{"formula": "beta-Mg2P2O7", "xc": "DD-r2SCANH", "energy by which the lowest direct gap exceeds the band gap with the DD-r2SCANH functional [eV]": 0.27}
{"formula": "LaAgAu", "sg": "I4mm", "xc": "DFT-r2SCAN", "cell volume per atom [Å3/atom]": 24.0}
{"formula": "TlRhF4", "sg": "C2/c, No. 15", "xc": "DFT-HSE06", "computed minimum direct band gap [eV]": 2.76}
{"formula": "A-site-ordered perovskite CaCu3Ru4O12", "xc": "DFT-r2SCAN", "magnetization M [μ_B/atom]": 0.25}
{"formula": "Sc2IrHg", "sg": "Fm-3m, No. 225", "xc": "DFT-PBE", "magnetization M [μ_B/atom]": 0.00}
{"formula": "K2CeBr6", "sg": "C2/m, No. 12", "xc": "r2SCAN+rVV10", "magnetization M [μ_B/atom]": 0.00}
{"formula": "CsTiI3", "sg": "P63/mmc", "xc": "r2SCAN+rVV10", "magnetization M [μ_B/atom]": 0.00}
{"formula": "BeScAlS4", "sg": "Pnma, No. 62", "xc": "r2SCANh", "cell volume per atom [Å3/atom]": 20.1}
{"formula": "(POCl3)(PO2Cl3)", "sg": "P1", "xc": "r2SCAN+D4", "E_f [eV atom⁻¹]": -1.15}
{"formula": "ZrCuSiAs", "sg": "P4/nmm, No. 129", "xc": "r2SCAN+rVV10", "density [g/cm³]": 6.68, "signed distance to the hull of all other phases (positive above) [meV per atom]": 4, "cohesive energy Ec [eV atom⁻¹]": 5.20, "DOS at the Fermi level [per eV per atom]": 0.15}
{"formula": "SrPdIn2", "sg": "Cmcm", "xc": "DFT-PBE", "E_f [eV atom⁻¹]": -0.60}
{"formula": "PbCuI3", "sg": "R-3, No. 148", "xc": "r2SCAN+rVV10", "density [g/cm³]": 5.92, "signed distance to the hull of all other phases (positive above) [meV per atom]": 42, "cohesive energy Ec [eV atom⁻¹]": 2.79}